Computed values

Y₂Au₂SnGe [P3m1], 2 + 2 superlattice by PET-OMat-S (machine-learned potential) -> E_form -0.83 eV atom⁻¹
Mg₃O₂Se [P-3m1] by SCAN (remark: doubtful: it includes the strain energy of another functional's geometry) -> E_form -2.16 eV atom⁻¹
CrFeTe₂ [Pmmn], 2 + 2 superlattice by GGA-PBEsol -> E_form 0.08 eV atom⁻¹
MoTaSe₄ [P-6m2] by rev-vdW-DF2 (remark: doubtful: it includes the strain energy of another functional's geometry) -> E_form -0.72 eV atom⁻¹
Ag₂TaNbO₆ [R32], 2 + 2 superlattice by MACE-MPA-0 (machine-learned potential) -> E_form -2.04 eV atom⁻¹
MoTe₂, 2D slab by r²SCAN (remark: doubtful: it includes the strain energy of another functional's geometry) -> E_form -0.28 eV atom⁻¹
AgLi₂Bi [Fm-3m] by GGA-PBEsol (remark: doubtful: the cell's symmetry or starting geometry may have kept it from a lower structure) -> E_form -0.36 eV atom⁻¹
InBAl₂Sb₂AsP [Pmm2], 1 + 1 superlattice by GGA-PBEsol -> E_form 0.02 eV atom⁻¹
Pb₂CSi [R3m] by WC -> E_form 1.13 eV atom⁻¹
SnPbSeS [P4/mmm] by GGA-PBE -> E_form -0.48 eV atom⁻¹
SnPtSe₂S₂ [Cm], 1 + 1 superlattice by rev-vdW-DF2 -> E_form -0.43 eV atom⁻¹
Hf₂ZrCB₂ [P3m1] by PET-OMat-S (machine-learned potential) -> E_form -0.60 eV atom⁻¹
YAlSi [Cmcm] by GGA-PBE -> E_form -0.64 eV atom⁻¹
NbCr₂RuC₂ [P4mm] by GGA-PBE -> E_form 0.03 eV atom⁻¹
BiSbS₃, 2D slab by PET-MAD-S 1.6+D3(BJ) (machine-learned potential) -> E_form -0.35 eV atom⁻¹
Hf₂SnSiO₈ [I-4m2] by MACE-MPA-0 (machine-learned potential) -> E_form -2.91 eV atom⁻¹